Task: estimate the r²SCAN result for In at the Σ7 symmetric tilt GB with (321) boundary plane and [-111] rotation axis in fcc Cu (solute on the Cu site 0.7 Å away from the interface plane, boundary area of 0.96 nm² per solute atom) (remark: this method missed its lab check).
Answer: E_seg vs. substitutional solute in bulk Cu (E_seg < 0: segregation favored) -0.23 eV